{"formula": "YScN2", "sg": "C2/m", "case": "C-on-N substitution (next to 2 Sc and 4 Y), 25% C substitution", "xc": "rSCAN", "remark": "doubtful", "net μ_spin per cell [Bohr magnetons]": 0.436, "largest local spin magnetic moment μ_spin [Bohr magnetons]": 0.158}
{"formula": "InGaAlSb3", "sg": "P3m1", "case": "neutral Sb monovacancy (next to 1 Al and 3 In), 24-atom supercell", "xc": "DFT (PBEsol)", "remark": "doubtful: the moment doesn't fit the electron count, so bands are partly filled on this k-mesh", "net μ_spin per cell [Bohr magnetons]": 0.552, "largest local spin magnetic moment μ_spin [Bohr magnetons]": 0.049}
{"formula": "Sb6SeTe8", "sg": "P1", "case": "neutral Sb vacancy (site 6 of 6), 30-atom cell", "xc": "PBE+D3(BJ)", "remark": "doubtful: the moment doesn't fit the electron count, so bands are partly filled on this k-mesh", "net μ_spin per cell [Bohr magnetons]": 0.613, "largest local spin magnetic moment μ_spin [Bohr magnetons]": 0.155}
{"formula": "Li2Se", "sg": "Immm", "case": "Zn-on-Li substitution, biaxial ε∥ = +0.5% on (110), 12.5% Zn", "xc": "WC", "remark": "doubtful: the moment doesn't fit the electron count, so bands are partly filled on this k-mesh", "net μ_spin per cell [Bohr magnetons]": 0.538, "largest local spin magnetic moment μ_spin [Bohr magnetons]": 0.127}
{"formula": "ordered AlP0.5As0.5", "sg": "P3m1", "case": "Cd-on-Al substitution (site 4 of 6), 1/24 substitution", "xc": "r2SCAN+D3(BJ)-ATM", "remark": "doubtful: the moment doesn't fit the electron count, so bands are partly filled on this k-mesh", "net μ_spin per cell [Bohr magnetons]": 0.555, "largest local spin magnetic moment μ_spin [Bohr magnetons]": 0.058}
{"formula": "Mg3Zn2O5", "sg": "R-3m", "case": "neutral Zn vacancy, 40-atom cell", "xc": "DFT (PBE)", "net μ_spin per cell [Bohr magnetons]": 1.936, "largest local spin magnetic moment μ_spin [Bohr magnetons]": 0.177}
{"formula": "Ga2SeS", "sg": "P-6m2", "case": "Cl substituting for S, 1 in 8", "xc": "PBE0", "remark": "doubtful", "net μ_spin per cell [Bohr magnetons]": 0.500, "largest local spin magnetic moment μ_spin [Bohr magnetons]": 0.041}
{"formula": "InGa2N3", "sg": "P63mc", "case": "neutral In monovacancy, 36-atom supercell", "xc": "PBE+D3", "net μ_spin per cell [Bohr magnetons]": 3, "largest local spin magnetic moment μ_spin [Bohr magnetons]": 0.263}
{"formula": "Al3PAsSb", "sg": "Cm", "case": "neutral Sb monovacancy, 36-atom supercell", "xc": "DFT (PBE)", "net μ_spin per cell [Bohr magnetons]": 0.999, "largest local spin magnetic moment μ_spin [Bohr magnetons]": 0.545}
{"formula": "InGa2AlO6", "sg": "R3", "case": "Cd-on-In substitution, 1/4 substitution", "xc": "PBE+D3(BJ)", "net μ_spin per cell [Bohr magnetons]": 1, "largest local spin magnetic moment μ_spin [Bohr magnetons]": 0.133}
{"formula": "ordered PtS0.25Se1.75", "case": "Sb-on-Pt substitution (site 1 of 3) in a sheet, 1/8 substitution", "xc": "DFT (PBE)", "remark": "doubtful: the moment doesn't fit the electron count, so bands are partly filled on this k-mesh", "net μ_spin per cell [Bohr magnetons]": 0.504, "largest local spin magnetic moment μ_spin [Bohr magnetons]": 0.046}
{"formula": "Y2Sc4In2CN7", "sg": "Cm", "case": "close pair", "xc": "DFT (r2SCAN)", "remark": "doubtful: the moment doesn't fit the electron count, so bands are partly filled on this k-mesh", "net μ_spin per cell [Bohr magnetons]": 1.259, "largest local spin magnetic moment μ_spin [Bohr magnetons]": 0.439}
{"formula": "ordered In0.4Ga0.6Sb", "sg": "P1", "case": "neutral Ga monovacancy (site 2 of 3), 30-atom supercell", "xc": "DFT (PBE)", "remark": "doubtful: the moment doesn't fit the electron count, so bands are partly filled on this k-mesh", "net μ_spin per cell [Bohr magnetons]": 1.162, "largest local spin magnetic moment μ_spin [Bohr magnetons]": 0.083}
{"formula": "Li2GaAlO4", "sg": "C2221", "case": "Sn-on-Ga substitution, 1/4 substitution", "xc": "DFT (r2SCAN)", "net μ_spin per cell [Bohr magnetons]": 0.999, "largest local spin magnetic moment μ_spin [Bohr magnetons]": 0.222}
{"formula": "M'-YTaO4", "case": "neutral Y-on-Ta antisite defect, 24-atom supercell", "xc": "DFT (PBEsol)", "remark": "doubtful", "net μ_spin per cell [Bohr magnetons]": 2}
{"formula": "ordered Ge2.5Sn0.5N4", "sg": "Pm", "case": "neutral N monovacancy (site 5 of 8), 28-atom supercell", "xc": "DFT (r2SCAN)", "remark": "doubtful", "net μ_spin per cell [Bohr magnetons]": 1}